First-principles data

We ran ωB97M-V//PBE0-D3(BJ) on the gas-phase reaction ZrI(OMe)3 → Zr(OMe)3 + I (remark: not checked against measurements) and found that its bond dissociation enthalpy at 298 K is 349.4 kJ/mol, its Gibbs energy change on reaction at 298 K and 1 bar is 305 kJ/mol, its Gibbs energy change on reaction at 500 K and 1 bar is 273 kJ/mol and its Gibbs energy change on reaction at 700 K and 1 bar is 240 kJ/mol.
When a Zn atom (neighbours O at 1.89, 1.95 and 1.97 Å; nearest metal Ga at 2.85 Å; 1.75 Å from the defect) at an O vacancy (charge +1; the missing O was bonded to 2 Ga and 1 Zn; nearest metals Zn at 1.8 Å, Ga at 1.8 Å, Ga at 2.9 Å, Ga at 3.2 Å and Ga at 3.2 Å) in non-crystalline In–Ga–Zn oxide with [In]:[Ga]:[Zn] = 1:2:1 is calculated with LAK on r2SCAN geometries (remark: not checked against measurements; a learned potential made the glass; the isotropic part lacks core polarization; this form is never the stable one in HSE06), the ⁶⁷Zn isotropic hf coupling is 74.0 MHz, the smallest-magnitude principal component of the zinc-67 hyperfine interaction is 64.0 MHz, the ⁶⁷Zn hyperfine principal value (intermediate in magnitude) is 67.0 MHz and the principal ⁶⁷Zn HFCC (largest in magnitude) is 92.0 MHz.
When the etch step (*Si)GeF3 + H2O(g) → *SiH + GeF3(OH)(g) (H2O breaking the last Ge-Si back bond) on Si(111) with a monolayer of H (one on each outermost Si atom) (cell area 1.15 nm²) is calculated with rev-vdW-DF2//r2SCAN+rVV10 (remark: r2SCAN+rVV10 missed its lab check on barriers), the ΔE‡ relative to the adsorbed reactants is 2.18 eV, the E(TS) − E(separated reactants) is 1.90 eV, the backward activation energy E_a,b (adsorbed products as reference) is 1.53 eV and the overall energy barrier (largest increase from any state to a subsequent one, including desorption) is 2.18 eV.
We ran HSE06 (relaxed in HSE06) on N on O's site in amorphous In-Ga oxide (In:Ga = 2:1) (at an O site originally bonded to Ga at 1.85 Å, Ga at 1.87 Å, In at 2.30 Å) (remark: a learned potential made the glass; not checked against measurements, and a related check on crystals missed; the RPA puts such levels lower in energy; one site in one model; may include the glass's own relaxation; the glass itself moved as HSE06 relaxed it) and found that its (+/-) level's depth below the conduction band minimum is 0.49 eV.
We ran PBEsol on HSE06 geometries on substitutional lanthanum on the hafnium site (LaHf) in monoclinic HfO2 [P21/c, monoclinic] (+2 charge state, S = 3/2, symmetry close to C1) (remark: a lower, rearranged state exists) and found that its net unpaired spin on all hafnium atoms combined is -0.09 electrons, its net unpaired spin on all lanthanum atoms combined is 0.05 electrons and its net unpaired spin on all oxygen atoms combined is 3.04 electrons.
We ran ωB97M-V/SMD//B3LYP-D4 on the aqueous cleavage of the Ge-H bond of GeH(GeH3)2-H (a cluster model of germanium) by HO2⁻ (keeping its O-O bond) (3 further explicit waters, etchant at 1 mol/L, direct path with no adduct) (remark: this method missed its lab check) and found that its complexation free energy at 25 °C (reactant complex minus separated reactants) is 16.0 kJ/mol, its ΔG_TS relative to the free reactants at 25 °C (Ge–O formed, Ge–H broken, H transferred) is 132.5 kJ/mol and its Gibbs energy ΔG of the post-reactive complex relative to the reactants at infinite separation (25 °C) is 20.3 kJ/mol.
When the reaction Ga-O + HF → Ga-F + H-O of one molecule with one Ga-O bond in amorphous InGaZnO4 (at one 1.84 Å bond picked for a low transition state, with the attacked Ga bonded to 4 O, and the leaving O to 3 Ga at angles of 114° and 152° to the bond, before the molecule comes) is calculated with r2SCAN+rVV10 (remark: a learned potential made the glass), the Bader charge on the attacked Ga atom is 1.89 e and the atoms-in-molecules (AIM) net charge of the leaving oxygen is -1.32 e.
We ran r2SCAN+rVV10//rev-vdW-DF2 on the reaction NH3* → NH2* + H* on Ru(0001) precovered with 0.6 cymene per nm² (1.59 nm² cell, cymene: p-cymene) (remark: the same calculation in rev-vdW-DF2 missed its lab check on clean surfaces' barriers; any barrier to entering the layer is left out) and found that its saddle-point energy with respect to the gaseous reactant is 0.22 eV.
We ran RPBE ΔSCF on r2SCAN+rVV10 geometries on an O atom (in C5MoO5; bonded to C, and to Mo of the surface) of the adsorbed product of the step Mo(CO)6 → Mo(CO)5* + CO* on pristine Mo(110) (areal coverage of 0.89 per square nanometer) (remark: its lab check passed, but had no case like this; the product may have lower forms) and found that its O 1s core-electron binding energy (CEBE) from E_F on a scale anchored to one measured line is 530.79 eV.
When the etch step (*C)3Si(OH) + HF(g) + HF(g) → (*C)3SiF + HF(g) + H2O(g) (HF replacing OH, with a second HF as the proton's relay) on 4H-SiC(0001), with one OH on each top Si atom (0.98 nm² cell) is calculated with transition-state theory on HSE06-D3(BJ)//r2SCAN+rVV10 (remark: r2SCAN+rVV10 missed its lab check on barriers; on the hexagonally stacked one of this polytype's two terraces), the log10 of the unimolecular rate constant in s⁻¹ at 25 °C, adsorbed state to transition state is -21.8, the log10 of the unimolecular rate constant in s⁻¹ at 250 °C, adsorbed state to transition state is -7.6 and the log10 of the unimolecular rate constant in s⁻¹ at 600 °C, adsorbed state to transition state is -0.2.
We ran r2SCAN+rVV10//rev-vdW-DF2 on the reaction NH* + O* → OH* + N* on Mo/Si-terminated tetragonal MoSi2(110) (remark: not checked against measurements) and found that its reaction energy at infinite separation of the adsorbed species is 0.47 eV.
We ran DFT-LDA on tetragonal (P42/nmc) HfO2:Sc with Sc at a cation-site fraction of 6.25% and compensating V_O at an O-site fraction of 1.56% (epitaxial constraint: polar phase (111), biaxial strain -1%, orientation of lowest energy for this phase, 1 SQS, Hf30Sc2O63) (remark: the same calculation in r2SCAN+rVV10 missed its lab check; the tetragonal cell is distorted, and is tetragonal only on average) and found that its ε_r^S (static, mean) is 36.2, its clamped out-of-plane static dielectric constant, with the fourfold axis tilted about 55° from the normal is 40.3, its minimum principal static dielectric constant (clamped, constant strain) is 20.3, its intermediate principal value of the clamped static dielectric tensor is 38.8 and its maximum principal value of the clamped static dielectric tensor (constant strain) is 49.5.
We ran r2SCAN ΔSCF on r2SCAN+rVV10 geometries on a C atom (bonded to 3 H and N; one of 2 alike) of gaseous (3-dimethylaminopropyl)dimethylindium (InMe2(dmp)) (isolated gas-phase molecule) (remark: its lab check passed, but lacked some of these elements) and found that its vacuum-referenced C 1s core-level binding energy calibrated against one experimental peak is 291.64 eV, its shift in C 1s core ionisation energy relative to carbon attached to 4 H in CH4 gas is 0.80 eV, its initial-state component of the C 1s binding energy shift with respect to C coordinated by 4 H atoms in gaseous CH4 is 1.59 eV and its final-state contribution to the C 1s core-level shift relative to C bonded to 4 H in gas-phase CH4 is -0.79 eV.
When F adatom on a bare Ni(111) slab (surface concentration 1.20E14 cm-2) is calculated with r2SCAN+rVV10 (remark: this method missed its lab check), the E_ads (negative for stable adsorption) is -4.30 eV and the E_ad referenced to 0.5 F2 is -3.44 eV.
When the gas-phase abstraction Ir(MeCp)(cod) + OH → Ir(cyclo[CH2CH2CHCHCH2CHCHCH])(MeCp) + H2O (cod: 1,5-cyclooctadiene) is calculated with transition-state theory with Eckart tunneling on ωB97M-V//ωB97X-D3(BJ) (remark: not checked against measurements; overstated, as the saddle lies below the reactants), the log10(k_∞/k_coll) at 100 °C is -1.9, the log10(k_∞/k_coll) at 200 °C is -2.4, the log10(k_∞/k_coll) at 300 °C is -2.7 and the log10(k_∞/k_coll) at 400 °C is -3.0.
When a single Rh adatom on hydroxylated α-Al2O3(0001), with 15.3 bridging OH per nm² (adsorption only, no surface reaction) is calculated with GGA-PBEsol (remark: the same calculation in r2SCAN+rVV10 missed its lab check), the single-atom adsorption strength relative to the gas-phase atom (higher = more strongly bound) is 1.54 eV.
When the reaction SiMe2(C2H4CF3)(NMe2) → SiC6H13NF3* + CH3* (SiMe2(C2H4CF3)(NMe2) = (dimethylamino)dimethyl(3,3,3-trifluoropropyl)silane) on bare W(110) surface (surface cell area 1.13 nm²) is calculated with r2SCAN+rVV10 (remark: this method missed its lab check on barriers), the transition-state energy relative to the adsorbed state is 0.79 eV and the apparent barrier (transition state vs. separated reactants) is -0.74 eV.
We ran r2SCAN+rVV10 on the reaction O-H* + Ru(dmpd)2 → O-Ru(dmpd)* + Hdmpd (Ru(dmpd)2 = bis(2,4-dimethylpentadienyl)ruthenium) on a-WO3 with 4.1 OH/nm² (W native oxide model) (surface cell area 1.46 nm²) (remark: one patch of a glass that a learned potential made) and found that its d(Ru–O) of the new bond in the product is 2.04 Å.
When interstitial O in amorphous In-Ga oxide (In:Ga = 3:1) (at a site where it rests at charge 0 as a peroxide ion, with O bonded to Ga at 2.07 Å, In at 2.25 Å, In at 2.61 Å, and O bonded to In at 2.05 Å, In at 2.19 Å) is calculated with HSE06 (relaxed in HSE06) (remark: a learned potential made the glass; not checked against measurements, and a related check on crystals missed; one site in one model), the (0/-) level's depth below the conduction band minimum is 0.36 eV, the (-/2-) level's depth below the conduction band minimum is 0.69 eV, the (0/2-) level relative to the valence band maximum is 1.81 eV, the (0/-) level relative to the valence band maximum is 1.98 eV and the (-/2-) level relative to the valence band maximum is 1.64 eV.
When cleavage through a sheet of Ir on Al sites in the (111) plane of cubic Al [Fm-3m, cubic] (Ir coverage 3.63 atoms nm⁻² or 1 per 4 primitive 1×1 cells, no net cell charge, cleavage through a 2.30 Å interlayer gap, Ir on the relaxed free surface after separation) is calculated with r²SCAN, the work function Φ (of the face with Ir) is 4.3 eV.
When germanium-doped ZrO2, monoclinic P21/c polymorph, 6.25% cation-site doping (unstressed, disorder represented by a single Zr30Ge2O64 quasirandom cell) is calculated with GGA-PBEsol, the ε_r^S (static, mean) is 20.5, the minimum principal static dielectric constant (clamped, constant strain) is 17.3, the intermediate principal value of the clamped static dielectric tensor is 21.1 and the maximum principal value of the clamped static dielectric tensor (constant strain) is 23.2.
We ran r2SCAN ΔSCF on HSE06 geometries on an Al atom (bonded to 3 N at 1.89 to 1.98 Å and 1 Ga at 2.68 Å; 1.8 Å from the defect's centre; 6.2 Å into the Al0.25Ga0.75N from the interface at the Ga face (0001) of Al0.25Ga0.75N) at an N vacancy (charge -1; 6.1 Å into the Al0.25Ga0.75N from the interface at the N face (000-1) of Al0.25Ga0.75N) in a stack of Al2O3 on Al0.25Ga0.75N(0001) (remark: atoms' shifts narrowly missed their lab check; one small model of the interface; the glass has partly ordered; the frozen core made Al's shifts 12% off in test molecules) and found that its Al 2p BE shift (reference: mean line position inside defect-free Al0.25Ga0.75N) is -0.65 eV.
When NH3 adsorbed on fluorinated monoclinic ZrO2(-111), with 18.0 F per nm² (coverage 0.75 per nm², intact) is calculated with r2SCAN+rVV10 (remark: the surface is metastable, as it has a lower form; a bond of the surface opens), the E_def(surface) is 0.54 eV, the adsorbate deformation energy is 0.01 eV, the interaction energy of the strained adsorbate and surface in the distortion/interaction analysis is -1.90 eV, the nonlocal dispersion contribution to the adsorption energy is -0.17 eV, the ΔZPE of adsorption is 0.14 eV and the top harmonic vibrational wavenumber of the adsorbate is 3540 1/cm.
We ran transition-state theory on r2SCAN+rVV10 on the reaction O-H* + Si2H6 → O-SiH2(SiH3)* + H2 on amorphous Si2N2O substrate exposing 1.7 NH2, 3.4 OH and 3.4 NH sites per square nanometer (surface cell area 1.18 nm², p = 10 Pa) (remark: this method missed its lab check on sticking probabilities; its edge-sharing tetrahedra may be unusually reactive; one patch of a glass that a learned potential made; the slab has a lower form) and found that its log10 of the site-normalized net reaction rate in s⁻¹ at 150 °C, with competing channels neglected is -10.5, its log10 of the site-normalized net reaction rate in s⁻¹ at 250 °C, with competing channels neglected is -8.4, its log10 of the site-normalized net reaction rate in s⁻¹ at 350 °C, with competing channels neglected is -6.9 and its log10 of the site-normalized net reaction rate in s⁻¹ at 450 °C, with competing channels neglected is -5.9.
We ran r2SCAN+rVV10//rev-vdW-DF2 on the reaction CoCp(CO)2* + H* → Co(CO)2* + CpH* on Si-terminated CoSi2(111) (remark: this method puts whole depositions too far uphill) and found that its reaction energy at infinite separation of the adsorbed species is -1.08 eV.
When R3m InGaZnO4 with Zr substituted for 4% of the Ga atoms (4.9×10²⁰ cm⁻³) (ordered uncharged dopants in a crystal with separate gallium and zinc layers, r2SCAN-optimized lattice of the undoped material, spin-orbit effects ignored) is calculated with LAK on r2SCAN geometries (remark: not checked against measurements), the v_doped/v_undoped (band velocity at the Fermi surface, supercell folding corrected) is 0.98, the spectral weight of the band crossing E_F after unfolding is 99 %, the Zr-derived fraction of the band at the Fermi level E_F is 0.3 % and the contribution of the replaced host atom to the band at the Fermi surface before doping is 0.7 %.
When the mean line of the regular Se atoms inside the monolayer WSe2 in a stack of amorphous HfO2 on single-layer WSe2 is calculated with PBEsol on HSE06+D3(BJ) geometries (remark: one small model of the interface), the standard deviation of the site-resolved initial-state Se 3d XPS shifts is 0.10 eV.
When gaseous Zn(allyl)Me (name: (allyl)(methyl)zinc) is calculated with CCSD(T)//ωB97X-D3(BJ) (remark: not checked against measurements; the ion is at best metastable), the EA_ad is -0.28 eV and the anion vertical detachment energy is 0.39 eV.
When a wurtzite-type Al0.67Sc0.33N(0001) capacitor with Ti-terminated TiN(111) electrodes at zero bias (8 cation planes thick, ordered alloy with zigzag chains of the rarer cation, rock-salt TiN strained to fit the film, single domain, with 1/3 N added for each outermost cation at its top interface, polarized toward the top interface) is calculated with LDA on r2SCAN+rVV10 geometries (remark: not checked against measurements; the electrode is strained by up to 5.6%), the out-of-plane electric field E_film (negative if opposed to the polarization P) is 4.7 MV/cm.
When the gas-phase reaction Zn(dmp)2 → Zn(dmp) + dmp (dmp: 3-dimethylaminopropyl) is calculated with ωB97M-V//PBE0-D3(BJ) (remark: not checked against measurements), the bond dissociation enthalpy at 298 K is 329.6 kJ/mol, the Gibbs energy change on reaction at 298 K and 1 bar is 260 kJ/mol, the Gibbs energy change on reaction at 500 K and 1 bar is 211 kJ/mol and the Gibbs energy change on reaction at 700 K and 1 bar is 162 kJ/mol.
When an O atom (bonded to 2 In and 1 Ga; to 2 In, 1 Ga and 1 Zn without the defect; 2.45 Å from the defect) at an O vacancy (charge +2; the missing O was bonded to 3 In and 1 Ga; nearest metals In at 2.2 Å, In at 2.3 Å, In at 2.4 Å, Ga at 2.4 Å and In at 3.1 Å) in non-crystalline In–Ga–Zn oxide with [In]:[Ga]:[Zn] = 4:1:1 is calculated with HSE06 on r2SCAN geometries (remark: such values missed their lab check; a learned potential made the glass), the ¹⁷O quadrupole coupling constant (C_Q) is 5.01 MHz.
When the gas-phase dissociative electron attachment e⁻ + ZrF4(NCMe) → ZrF4⁻ + MeCN (NCMe: acetonitrile) is calculated with PBE0-D3(BJ)//ωB97X-D3(BJ) (remark: not checked against measurements), the 0 K thermochemical limit for the reaction is 0.17 eV.